Calculated properties

Crystal, Space group, Case, Theory, Remark, on-site force constant of Al along the softest direction [eV/Å²], Intermediate principal on-site spring constant k_mid of aluminum [eV/Å²], Al self-force constant along the stiffest principal axis [eV/Å²]
rhombohedral GaInZnO4, #160, "Al-for-Zn substitution, ordered structure, +1 charge state", PBEsol, its small supercell probably lowers the symmetry, 16.7, 22.4, 22.4
4H-SiC, #186, "Al-for-Si substitution, 4H, hexagonal Si site, charge state -1", r2SCAN, -, 20.0, 20.7, 20.7
tetragonal GeO2, -, "Al-for-Ge substitution, q = -1", PBEsol, -, 14.0, 16.8, 25.5
wurtzite ZnO, P63mc, "Al on Zn's site, charge +1", PBEsol, -, 22.3, 23.4, 23.4